Simulation summary

With r²SCAN, we obtain for Ga4Rh3Sr2Zn (P-4m2) (remark: metallic, and in good metals electrons carry most of the heat) a bulk modulus divided by modulus of rigidity of 3.71, a longitudinal speed of sound of 4.21 km s⁻¹, a shear wave velocity of 1.88 km s⁻¹, a Debye-averaged speed of sound of 2.12 km s⁻¹, a θ_Debye of 235 K and a κ_min of 0.62 W m-1 K-1.

Calculations on Sr2Ag3Al5 (Ibam) with r²SCAN yield a resistivity–mean free path product along the worst axis of 18.9 ×10⁻¹⁶ Ω m².

With r²SCAN, we obtain for Ge3InLa2Pd4 (P-4m2) a single-crystal elastic constant C11 of 159 GPa, a single-crystal elastic constant C12 of 66.7 GPa, a single-crystal elastic constant C13 of 102 GPa, a single-crystal elastic constant C33 of 141 GPa, a single-crystal elastic constant C44 of 43.6 GPa and a single-crystal elastic constant C66 of 27.1 GPa.

With r2SCAN+rVV10 shifted to the HSE06 gap, we obtain for Cs2CdGeS4 (Fddd) a long-wavelength index of refraction of 2.00, an ε_inf of 4.00, a refractive index at 589 nm of 2.07, a birefringence in the long-wavelength limit of 0.116, a birefringence at a wavelength of 589 nm of 0.128 and a constringence of 21.

With r²SCAN, we obtain for La2RuC4 (Ibam) a magnitude of CQ(Ru) of 111 MHz and a highest ν_NQR(Ru) of 31.8 MHz.

With GW (G₀W₀@r2SCAN), we obtain for Bi2O2(SO4) (C2/c) a calculated minimum direct band gap of 4.73 eV, a QP weight at the VBM of 0.79, a quasiparticle residue at the bottom of the conduction band of 0.83, a calculated band gap including spin-orbit coupling of 3.95 eV and a calculated Eg^dir (with SOC) of 4.35 eV.

With r²SCAN, we obtain for LaRh2Ga (Pmmn) an unscreened Drude plasma energy of 3.97 eV, a minimum Drude plasma frequency over polarization directions of 2.73 eV, an energy of the lowest-lying plasmon of 11.29 eV, a LSPR quality factor −ε′/ε″ (λ = 633 nm) of 0.01, an αs (opaque sample) of 43 % and a light transmittance τv of a 10 nm layer of 21 %.

Calculations on PdScZr (Cmcm) with r²SCAN yield an imaginary part of the interband dielectric function at 0.5 eV of 76, an imaginary part of the interband dielectric function at 0.75 eV of 70, an imaginary part of the interband dielectric function at 1 eV of 50, an imaginary part of the interband dielectric function at 1.25 eV of 36, an imaginary part of the interband dielectric function at 1.5 eV of 27 and an imaginary part of the interband dielectric function at 2 eV of 21.

Calculations on MgSnY (I4/mmm) with r²SCAN yield an imaginary part of the interband dielectric function at 0.5 eV of 30, an imaginary part of the interband dielectric function at 0.75 eV of 24, an imaginary part of the interband dielectric function at 1 eV of 23, an imaginary part of the interband dielectric function at 1.25 eV of 19, an imaginary part of the interband dielectric function at 1.5 eV of 17 and an imaginary part of the interband dielectric function at 2 eV of 16.

Calculations on GaLaRu (P4/nmm) with r²SCAN yield an EFG Vzz (La) of -3.54 ×10²¹ V/m², a (Vxx − Vyy)/Vzz at the La site of 0.00, a magnitude of CQ(La) of 17.7 MHz, a highest ν_NQR(La) of 3.78 MHz, an EFG Vzz (Ru) of 11.4 ×10²¹ V/m² and a (Vxx − Vyy)/Vzz at the Ru site of 0.00.

Calculations on C2FeN7Sr6 (P21212) with r2SCAN shifted to the HSE06 gap yield a refractive index for 589 nm light polarised parallel to the a-axis of 2.69, a refractive index nb at 589 nm of 2.42 and a n (E ∥ c, λ = 589 nm) of 2.36.

With r²SCAN, we obtain for Ca2CrN2 (C2/m) a g(EF) of 0.16 per eV per atom.

Calculations on HMgSe (C2/m) with r2SCAN+rVV10 yield a closest H–H contact distance of 0.75 Å and a nearest-neighbour Mg–Se distance of 2.55 Å.

Calculations on RhSc3 (Pnma) with r²SCAN yield an EFG Vzz (Rh) of 9.16 ×10²¹ V/m² and a (Vxx − Vyy)/Vzz at the Rh site of 0.74.

Calculations on double perovskite IrO6Sr2Y (P21/c) with r²SCAN yield a μ_0M_s of 0.17 T and a DOS spin polarization at EF of -100 %.

Calculations on Ba2GaPuS5 (Cmc21) with r2SCAN+rVV10 yield a Bader partial charge averaged over Ba sites of 1.49 e, a Bader partial charge averaged over Ga sites of 1.25 e, a Bader partial charge averaged over Pu sites of 1.80 e and a Bader partial charge averaged over S sites of -1.21 e.

With r2SCAN+U, we obtain for FeMn4O8 (C2/m) a single-crystal elastic constant C46 of 1.7 GPa.

With r²SCAN, we obtain for AlGa3Ni4Y2 (P-4m2) a mean atomic volume of 16.0 Å³/atom.

With r²SCAN, we obtain for HfVZn4 (F-43m) a colour parameter L* of 80, a CIELAB a* (+ red, − green) of 2, a b* (CIELAB color) of 1 and a CIELAB chroma of 2.

Calculations on C7H7N2O8Pr (P-1) with r2SCAN+rVV10 yield a single-crystal elastic constant C45 of -7.1 GPa, a single-crystal elastic constant C46 of 0.6 GPa and a single-crystal elastic constant C56 of -7.4 GPa.

Calculations on KCuAuBr6 (P1) with r2SCAN+rVV10 yield a hull distance of 72 meV/atom, a cohesive energy per atom of 2.60 eV per atom, a density of 4.59 g/cm3 and a formation enthalpy with spin-orbit coupling of -0.625 eV per atom.

With r2SCAN+U, we obtain for GaMoO3 (C2/c) a single-crystal elastic constant C46 of -14.1 GPa.

Calculations on gamma-HMnO2 with r2SCAN+U yield a magnetic moment per atom of 0.00 Bohr magnetons per atom.

Calculations on Au5MgZn2 (Fmm2) with r²SCAN yield a g(EF) of 0.28 per eV per atom.